With MACE-MPA-0 (machine-learned potential), we obtain for ZrTaAu8 intermetallic (space group Cmmm) a formation energy per atom of -0.13 eV per atom.

With DFT (r2SCAN), we obtain for CdHgSSe (space group Ima2) a formation energy per atom of -0.49 eV per atom.

Calculations on Sn3Ge7Si2 (space group Cm) with DFT (r2SCAN) yield a formation energy per atom of 0.10 eV per atom.

Calculations on Fe4IrIn5 intermetallic (space group P4/mmm) with SevenNet-l3i5 (machine-learned potential) (remark: doubtful: it relaxed to a cell whose proportions differ from the given one's by over 8%) yield a formation energy per atom of 0.25 eV per atom.

Calculations on the tantalum vanadium tungsten silicide TaV2W2Si10 (space group I4/mmm) with DFT (PBEsol) yield a formation energy per atom of -0.49 eV per atom.

With DFT-LDA, we obtain for Re3S5Se (space group P3m1) (remark: doubtful: it includes the strain energy of another functional's geometry) a formation energy per atom of -0.38 eV per atom.

Calculations on 2H-vanadium ditelluride with rVV10 yield a formation energy per atom of -0.22 eV per atom.

Calculations on the gallium aluminum sulfide GaAlS3 (space group Cmc21) with PBEsol+D3(BJ) (remark: doubtful: it includes the strain energy of another functional's geometry) yield a formation energy per atom of -1.00 eV per atom.